First-principles data

Within rev-vdW-DF2, BH₃ adsorbed on Cl-precovered Rh(111) with 7.0 Cl atoms per nm² (surface cell area 1.01 nm²) is found to have a shortest B–Rh bond length between adsorbate and surface of 2.15 Å, a shortest H–Rh bond length between adsorbate and surface of 1.65 Å and a maximum B-H bond length within the adsorbate of 1.43 Å.